When the Zr adatom on Si-terminated C49 ZrSi2(130) (ideal cut, lowest-energy termination) is calculated with DFT-r2SCAN (remark: not checked against measurements; its lowest form is Si vacancy plus Si adatom plus Zr adatom; a lower path may exist; may depend on the cell's size; uses lower magnetic states in which it wasn't relaxed; this ideal face wouldn't be stable in equilibrium), the Vineyard prefactor for hopping across [001] is 140 THz and the magnitude of the imaginary frequency at the saddle point, across [001] is 1.7 THz.
When the Si adatom on the Si/W-terminated (103) surface of C11b WSi2 (unreconstructed surface) is calculated with DFT-r2SCAN (remark: not checked against measurements; this ideal face wouldn't be stable in equilibrium), the Vineyard prefactor for hopping across [010] is 5.0 THz and the magnitude of the imaginary frequency at the saddle point, across [010] is 3.2 THz.